Simulation summary

| formula | case | theory | remark | initial-state Ga 1s binding-energy shift (relative to its element's mean in the defect-free film) [eV] | initial-state Ga 1s binding-energy shift (relative to the same atom without the defect) [eV] |
|---|---|---|---|---|---|
| amorphous Ga-Zn oxide (Ga:Zn = 1:1) | Ga atom (bonded to 4 O; 3.83 Å from the defect) at an O vacancy with one H 2.2 Å away (charge -1; as H on metal; the missing O was bonded to 2 Ga and 2 Zn; the metals nearest to the vacant site are Ga at 1.4 Å, Ga at 1.6 Å, Zn at 2.1 Å, Zn at 2.6 Å and Zn at 2.7 Å) | r2SCAN meta-GGA | not checked against measurements; a learned potential made the glass; metals trap two of the electrons; without the cell's charged background, about 0.2 eV higher per unit of positive charge; with the core hole its sign may differ | 0.09 | 0.06 |
| amorphous Ga-Zn-O with Ga:Zn = 5:1 | Ga atom (bonded to 5 O; 3.49 Å from the defect) at an O vacancy holding two H (charge 0; as two H on metals; the missing O was bonded to 3 Ga; nearest metals Ga at 1.7 Å, Ga at 1.9 Å, Ga at 2.3 Å, Ga at 3.3 Å and Ga at 3.4 Å) | r2SCAN meta-GGA | not checked against measurements; a learned potential made the glass; with the core hole its sign may differ | 0.18 | 0.07 |
| a-InGaZnO (In:Ga:Zn = 1:4:1) | Ga atom (neighbours O at 1.86, 1.87, 1.95 and 2.17 Å; H at 1.75 Å; nearest metal Ga at 2.93 Å; 1.75 Å from the defect) at an O vacancy holding one H (charge +1; as H on metal; the missing O was bonded to 1 In, 1 Ga and 1 Zn; nearest metals Ga at 1.9 Å, In at 2.2 Å, Zn at 2.2 Å, Ga at 3.4 Å and Ga at 3.6 Å) | r2SCAN meta-GGA | not checked against measurements; a learned potential made the glass; without the cell's charged background, about 0.2 eV higher per unit of positive charge; with the core hole its sign may differ | 0.65 | 0.59 |